1. Σ5 (310)[001] symmetric tilt GB in CsCl-type RuAl with Cu on Ru sites, 1.18 solute atoms per nm²: r²SCAN (remark: not checked against measurements; the solute's site lies off the boundary plane; the functionals disagree on the sign) segregation energy from the same sort of site in bulk RuAl (negative if bound) (most stable site) 0.04 eV